RhMnZr2 (P4/mmm), (110) facet, 6.8 Å thick layer / r2SCAN (remark: doubtful) / surface energy 1.66 J/m²
Hf4GeC2Bi (P-6m2), (11-20) surface, 5.0 Å film / AM05 / density of states within about 0.2 eV of the Fermi level 0.624 states/eV per atom
Zn3PdPt2Zr3 (P-62m) / PBEsol / elastic constant C33 148.3 GPa / elastic constant C44 70.76 GPa / Poisson's ratio (Hill average) 0.375 / longitudinal speed of sound in a polycrystal 4.453 km/s / transverse speed of sound in a polycrystal 1.993 km/s / elastic Debye temperature 260.6 K
rock salt CdO / MS1 / density of states within about 0.4 eV of the Fermi level 0.257 states/eV per atom
Ti2Rh (I4/mmm), Au substituting for Ti, 1 in 18 / BLYP (remark: doubtful: it includes the strain energy of another functional's geometry) / substitution energy 0.82 eV
Ni4HfMg3 (P4/mmm), neutral interstitial hydrogen, 32-atom supercell, referenced to the pure elements / PBEsol (remark: doubtful) / formation energy -0.37 eV
LaAu (Pnma) / PBEsol / formation energy -0.79 eV per atom
pseudo-scheelite CsO4I, (001) facet, 7.2 Å thick layer / HSE03+SOC / electron affinity 3.77 eV
ordered BaSn2.75Ge0.25 (Imm2) / PBEsol / volume 29.7 Å³ per atom
wolframite-type VInO4 / B1WC / calculated band gap 3.01 eV
Sr2Cu3O5 (Immm) / r2SCAN / formation energy -1.67 eV per atom
Al2S3 (C2/m), neutral aluminum vacancy (6-fold site), 60-atom host supercell / r²SCAN+rVV10 / net spin moment of the cell 2.993 μB / largest spin moment on one atom 0.335 μB